formula, system, functional, remark, result
surface dissociation step CH2CHCHCCCH2* + * → CH2CCCHCHCH* + H* on Al/Ir-terminated IrAl(110), -, r2SCAN+rVV10//rev-vdW-DF2, the same calculation in rev-vdW-DF2 missed its lab check, Ea from the adsorbed reactant 0.75 eV; transition-state energy referenced to the vapor-phase reactant -3.29 eV
reaction Ni(dmap)* → Ni(CH3N(CH2)CH2CH(CH3)O)* + H* on Ni(111), dmap: 1-dimethylamino-2-propoxide, r2SCAN+rVV10//rev-vdW-DF2, the same calculation in rev-vdW-DF2 missed its lab check, Ea from the adsorbed reactant 1.27 eV
elementary step CH3NHCH2* + * → CH3NHCH* + H* on Cu(111), -, r2SCAN+rVV10//rev-vdW-DF2, the same calculation in rev-vdW-DF2 missed its lab check, Ea from the adsorbed reactant 1.06 eV
reaction Mo(C6H6)* → Mo(cyclo[CCHCHCHCHCH])* + H* on Mo(111), -, rev-vdW-DF2, this method missed its lab check, Ea from the adsorbed reactant 0.82 eV
the reaction Ru(C2H5)Cp(CO)2* → RuCp(CO)2* + C2H5* on Ru(0001) precovered with 10.1 H per nm², 1.59 nm² cell, r2SCAN+rVV10//rev-vdW-DF2, the same calculation in rev-vdW-DF2 missed its lab check on clean surfaces' barriers; the search may have missed a lower arrangement of the layer, "Ea from the adsorbed reactant 0.52 eV; transition-state energy referenced to the vapor-phase reactant -2.40 eV; transition-state energy relative to that on the clean surface, both referenced to the gas phase 0.52 eV"
elementary step CCN* → CN* + C* on the silicon-terminated (011) surface of IrSi (indexed with b < a < c), -, rev-vdW-DF2, this method missed its lab check, Ea from the adsorbed reactant 1.61 eV
reaction Ta(N(CH3)2)3(NH3)* → Ta(N(CH3)2)3* + NH3* on N-terminated ε-TaN(10-11), -, RPBE//rev-vdW-DF2, -, Ea from the adsorbed reactant 0.27 eV
the reaction RhCl3* → RhCl2* + Cl* on Rh(111), -, r2SCAN+rVV10//rev-vdW-DF2, the same calculation in rev-vdW-DF2 missed its lab check; it probably has a faster way to split; the saddle is mainly another motion than the bond's breaking; the slab's lower magnetic state isn't used, Ea from the adsorbed reactant 0.28 eV; transition-state energy referenced to the vapor-phase reactant -5.04 eV
the reaction Ni(tmeda)Cl2* → Ni(tmeda)Cl* + Cl* on Al/Ni-terminated NiAl(110), tmeda: tetramethylethylenediamine, optB88-vdW//rev-vdW-DF2, the same calculation in rev-vdW-DF2 missed its lab check; further bonds break past the saddle, Ea from the adsorbed reactant 0.25 eV; transition-state energy referenced to the vapor-phase reactant -1.51 eV
reaction AlH3(N(CH3)3)* → AlH2(N(CH3)3)* + H* on Al/Sc-terminated Al3Sc(111) precovered with 6.9 Cl per nm², A = 1.16 nm², RPBE//rev-vdW-DF2, an adsorbed state may be short-lived; it may split as it lands, Ea from the adsorbed reactant 0.29 eV
the reaction Cu(hfac)(vtms)* → Cu(hfac)* + vtms* on Al-terminated θ-CuAl2(001) precovered with 5.5 CH3 per nm², "1.83 nm² cell, hfac: hexafluoroacetylacetonate, vtms: vinyltrimethylsilane, SiC5H12", RPBE//rev-vdW-DF2, "the surface itself rearranges; the layer rearranges into a higher form than its reference, and a lower one may exist; it may split as it lands; the saddle has no imaginary mode on a rigid slab; further bonds break past the saddle; the reactant is unbound in this method, so this means little", Ea from the adsorbed reactant 0.69 eV
SiH2N(CH3)2* → N(CH3)2* + SiH2* on Si-terminated PtSi(011) (b < a < c), -, optB88-vdW//rev-vdW-DF2, the same calculation in rev-vdW-DF2 missed its lab check, Ea from the adsorbed reactant 0.55 eV
elementary step SiHF3* + * → SiHF2* + F* on Ir(111), -, RPBE//rev-vdW-DF2, "it probably has a faster way to split; the reactant is unbound in this method, so this means little", Ea from the adsorbed reactant 1.37 eV
dissociation of adsorbed SiBrCl into SiBr* and Cl* on Si-terminated t-WSi2(112) (tetragonal), -, RPBE//rev-vdW-DF2, -, Ea from the adsorbed reactant 0.32 eV
reaction Si(CH3)3(N(C(CH3)(NCH(CH3)2))(CH(CH3)2))* → iPr-amd* + Si(CH3)3* on Co(0001), "iPr-amd: N,N'-diisopropylacetamidinate", optB88-vdW//rev-vdW-DF2, the same calculation in rev-vdW-DF2 missed its lab check, Ea from the adsorbed reactant 1.65 eV; transition-state energy referenced to the vapor-phase reactant 0.45 eV
SiF3CH3(ads) → SiF2CH3(ads) + F(ads) on Si-terminated NbSi2(10-12), -, r2SCAN+rVV10//rev-vdW-DF2, the same calculation in rev-vdW-DF2 missed its lab check, Ea from the adsorbed reactant 0.84 eV; transition-state energy referenced to the vapor-phase reactant 0.52 eV